{"formula": "slab model of the orthorhombic Pca21 ZrO2 (011) surface (free-standing, 4 cation layers)", "case": "P along [001], double-sided H2O adsorption (3 per face) with 1 H⁺ removed at P+ and re-adsorbed at P−, all per 38 Å² cell", "xc": "r²SCAN+rVV10", "remark": "not checked against measurements", "cation layer 1–2 spacing change vs. bulk (layer 1 at the positive polar face) [%]": -10.6, "cation layer 2–3 spacing change vs. bulk (layer 1 at the positive polar face) [%]": 5.4, "cation layer 3–4 spacing change vs. bulk (layer 1 at the positive polar face) [%]": -5.5}
{"formula": "freestanding (001)-oriented tetragonal Hf0.5Zr0.5O2 (P42/nmc) thin film with a thickness of 6 cation layers", "case": "hkl for a 3.6 × 3.6 × 5.2 Å cell, Hf/Zr planes alternating, 1 × (O → NH) per face per 26 Å²", "xc": "r²SCAN+rVV10", "remark": "not checked against measurements", "cation layer 1–2 spacing change vs. bulk (layer 1 at surface, avg. of both sides) [%]": 0.5, "cation layer 2–3 spacing change vs. bulk (layer 1 at surface, avg. of both sides) [%]": 0.7, "cation layer 3–4 spacing change vs. bulk (layer 1 at surface, avg. of both sides) [%]": 0.5}
{"formula": "slab model of the orthorhombic Pca21 HfO2 (111) surface (free-standing, 5 cation layers)", "case": "c-axis polarization, per 45 Å² cell: 1 extra NH2⁻ on the positive side, 1 extra H⁺ on the negative side", "xc": "r²SCAN+rVV10", "remark": "not checked against measurements", "cation layer 1–2 spacing change vs. bulk (layer 1 at the positive polar face) [%]": 0.6, "cation layer 2–3 spacing change vs. bulk (layer 1 at the positive polar face) [%]": -0.2, "cation layer 3–4 spacing change vs. bulk (layer 1 at the positive polar face) [%]": 0.1, "cation layer 4–5 spacing change vs. bulk (layer 1 at the positive polar face) [%]": -0.4}
{"formula": "freestanding (001)-oriented film of θ-phase Al2O3 (C2/m, 6 cation layers thick)", "case": "Miller indices referred to a 11.8 × 2.9 × 5.6 Å cell, 2×1 surface cell, 1 NH3 adsorbed per 34 Å² cell on each surface", "xc": "r²SCAN+rVV10", "remark": "not checked against measurements", "cation layer 1–2 spacing change vs. bulk (layer 1 at surface, avg. of both sides) [%]": 0.5, "cation layer 2–3 spacing change vs. bulk (layer 1 at surface, avg. of both sides) [%]": 0.1, "cation layer 3–4 spacing change vs. bulk (layer 1 at surface, avg. of both sides) [%]": 0.0}